First-principles data

NaLi2AlS3 [Pnma] / HSE06+D3 / formation energy from the elements -1.39 eV atom⁻¹
CSi [Cmc21] / HSE06 hybrid DFT / formation energy from the elements -0.19 eV atom⁻¹; vs measured: CSi (phase not stated): formation enthalpy -67 kJ/mol (298 K)